DFT results

[PBE] Hg2SeTe in No. 38, on the lattice of Cd2SeTe: mean nearest-neighbour distance = 2.814 Å, average Hg-site bond length (5 nearest neighbors) = 2.917 Å
[PBEsol] lithium bismuthate in No. 14, on the lattice of LiNbO3: mean nearest-neighbour distance = 1.920 Å, average Bi-site bond length (6 nearest neighbors) = 2.105 Å
[PBE] LiCuS in P63/mmc, +3% biaxial strain in the (0001) plane, other dimensions held: mean nearest-neighbour distance = 2.502 Å, shortest S nearest-neighbour distance = 2.306 Å, maximum distance from S to its first-shell neighbors = 2.306 Å
[PBE] WVSi2 in Pmm2, +3.6% biaxial strain in the (010) plane, other dimensions held: mean nearest-neighbour distance = 2.556 Å, shortest V nearest-neighbour distance = 2.534 Å, maximum distance from V to its first-shell neighbors = 2.557 Å
[PBEsol] palladous bromide, sheet: mean nearest-neighbour distance = 2.601 Å, geometric thickness (center to center of the outermost atoms) = 2.900 Å, cell length a = 3.740 Å, average Pd-site bond length (6 nearest neighbors) = 2.601 Å
[PBEsol] nickelous carbonate in No. 167, +3% shear strain between [11-20] and [1-100]: mean nearest-neighbour distance = 1.440 Å, shortest Ni nearest-neighbour distance = 2.022 Å, maximum distance from Ni to its first-shell neighbors = 2.070 Å
[r2SCAN] Ta6WB7 in No. 12, on the lattice of Ta6WC7: mean nearest-neighbour distance = 2.217 Å, average B-site bond length (6 nearest neighbors) = 2.227 Å
[PBE] hafnium germanate in No. 109, on the lattice of HfSnO4: mean nearest-neighbour distance = 2.007 Å, average Ge-site bond length (6 nearest neighbors) = 2.042 Å
[PBE] BiSbSeTe2, sheet, -1% biaxial strain in its plane: mean nearest-neighbour distance = 2.990 Å, geometric thickness (center to center of the outermost atoms) = 7.272 Å, shortest Sb nearest-neighbour distance = 2.940 Å, maximum distance from Sb to its first-shell neighbors = 3.139 Å
[PBE] Hf2Nb2MoC5 in No. 166, on the lattice of Ta2Nb2MoC5: mean nearest-neighbour distance = 2.219 Å, average Hf-site bond length (6 nearest neighbors) = 2.265 Å
[PBEsol] LaCuS2 in P21/c, +2% uniaxial strain along [010], other dimensions held: mean nearest-neighbour distance = 2.456 Å, shortest La nearest-neighbour distance = 2.859 Å, maximum distance from La to its first-shell neighbors = 3.507 Å
[rev-vdW-DF2] ZrMoTe4 in No. 187, +4.5% biaxial strain in the (0001) plane, other dimensions held: mean nearest-neighbour distance = 2.869 Å, shortest Mo nearest-neighbour distance = 2.817 Å, maximum distance from Mo to its first-shell neighbors = 2.817 Å
[PBE] stishovite (SiO2) in P42/mnm, +2.4% uniaxial strain along [110], other dimensions held: mean nearest-neighbour distance = 1.778 Å, shortest O nearest-neighbour distance = 1.771 Å, maximum distance from O to its first-shell neighbors = 1.893 Å
[PBE] Nb3V3Fe2 in No. 160, on the lattice of Nb3V3Ru2: mean nearest-neighbour distance = 2.646 Å, average Fe-site bond length (14 nearest neighbors) = 2.881 Å
[PBEsol] GaBP2 in No. 160, +1% uniaxial strain along [0001], other dimensions held: mean nearest-neighbour distance = 2.076 Å, shortest B nearest-neighbour distance = 1.968 Å, maximum distance from B to its first-shell neighbors = 2.116 Å
[PBE] Hf2MoN3 in No. 164, on the lattice of Hf2ZrN3: mean nearest-neighbour distance = 2.261 Å, average Mo-site bond length (6 nearest neighbors) = 2.278 Å